Simulation summary

At the r2SCAN level, an O atom (bonded to 3 In and 1 Ga at 1.85 to 2.28 Å) in amorphous In-Ga-O with In:Ga = 2:1 (pristine, quenched model 6) (remark: such values missed their lab check; a learned potential made the glass) shows a quadrupole coupling C_Q of ¹⁷O of -3.15 MHz and a field-gradient asymmetry η of 0.69. According to r2SCAN, an O atom (bonded to 2 Ga and 1 Zn; 3.32 Å from the defect) at an O vacancy (charge +2; the missing O was bonded to 3 Ga; nearest metals Ga at 1.8 Å, Ga at 2.4 Å, Ga at 2.6 Å, Ga at 2.9 Å and Ga at 3.3 Å) in amorphous Ga-Zn-O with Ga:Zn = 5:1 (remark: such values missed their lab check; a learned potential made the glass; includes a lasting rearrangement of the glass) has a quadrupole coupling C_Q of ¹⁷O of 4.54 MHz and a field-gradient asymmetry η of 0.77. At the HSE06 on r2SCAN geometries level, an O atom (bonded to 2 Ga and 1 Zn; 3.78 Å from the defect) at interstitial H (charge +1; as a hydroxyl; nearest metals Zn at 2.3 Å, Zn at 2.4 Å, Ga at 2.5 Å, Zn at 2.6 Å and Ga at 2.7 Å) in amorphous phase of In-Ga-Zn-O with 1:3:6 cation stoichiometry (remark: such values missed their lab check; a learned potential made the glass) shows a quadrupole coupling C_Q of ¹⁷O of 5.72 MHz. At the HSE06 on r2SCAN geometries level, an O atom (bonded to 1 Ga and 2 Zn; 3.21 Å from the defect) at an O vacancy with one H 3.5 Å away (charge -1; as H on metal; the missing O was bonded to 2 Ga and 1 Zn; the metals nearest to the vacant site are Ga at 1.3 Å, Ga at 1.8 Å, Zn at 2.1 Å, Ga at 3.2 Å and Ga at 3.5 Å) in amorphous Ga-Zn-O with Ga:Zn = 2:1 (remark: such values missed their lab check; a learned potential made the glass; metals trap two of the electrons) shows a quadrupole coupling C_Q of ¹⁷O of 5.23 MHz.